DFT results

Task: estimate the r2SCAN result for Y2Co3Si5 (Ibam).
Answer: mean atomic volume 14.7 Å³/atom

Task: estimate the r2SCAN result for Mg2Ir12P7 (P-6).
Answer: mean atomic volume 14.4 Å³/atom

Task: estimate the r2SCAN result for KPa2O5F (P4/mmm).
Answer: mean atomic volume 18.3 Å³/atom

Q: What does r2SCAN+U give for RuMnLi₂O₆ (C2)?
A: The mean atomic volume is 10.4 Å³/atom.